{"formula": "4H-SiC", "sg": "P63mc", "case": "Mo on Si's site, 4H polytype, charge 0, spin 1, on the quasi-cubic site of Si, about C3v symmetry, nucleus: Mo with 4 C at 2.02 to 2.07 Å, part of the defect and with the most spin", "xc": "HSE", "remark": "transition-metal guests' couplings missed their lab check; the orbital term is left out, and may be large", "isotropic ⁹⁵Mo hyperfine coupling a [MHz]": 57.4, "axial ⁹⁵Mo hyperfine coupling b (A∥ = a + 2b) [MHz]": -3.80}
{"formula": "c-In2O3", "case": "Mo substitutional on In, charge +1, spin 1, on the In site with 6 O at a mean 2.19 Å, about C2 symmetry, nucleus: Mo with 6 O at 2.01 to 2.16 Å, part of the defect and with the most spin", "xc": "r2SCAN on HSE06 geometries", "remark": "transition-metal guests' couplings missed their lab check; the orbital term is left out, and may be large", "isotropic ⁹⁵Mo hyperfine coupling a [MHz]": 75.0, "axial ⁹⁵Mo hyperfine coupling b (A∥ = a + 2b) [MHz]": -8.47}
{"formula": "rutile SnO2", "sg": "P42/mnm", "case": "Mo on Sn's site, charge +1, spin 1/2, about D2h symmetry, nucleus: Mo with 6 O at 1.94 to 1.99 Å, part of the defect and with the most spin", "xc": "PBEsol on HSE06 geometries", "remark": "transition-metal guests' couplings missed their lab check; the orbital term is left out, and may be large", "isotropic ⁹⁵Mo hyperfine coupling a [MHz]": 11.6, "axial ⁹⁵Mo hyperfine coupling b (A∥ = a + 2b) [MHz]": 28.6}